Computed values

crystal; space group; theory; remark; hole conductivity effective mass (directional harmonic mean) [m_e]
Hg2S2SeTe2Zn3; Cm, #8; DFT-r2SCAN; doubtful; 0.480
MnTiF6; Fm-3m; DFT-PBEsol; doubtful; 1.416